| Compound | Case | Method | Remark | min. E_seg, E(most stable segregation site) − E(most stable site in bulk Rh) [eV] |
|---|---|---|---|---|
| Zn at the Σ9 (221)[1-10] symmetric tilt grain boundary in fcc Rh | 1.15 solute atoms per nm² | GGA-PBEsol | the same calculation in r2SCAN missed its lab check | -0.12 |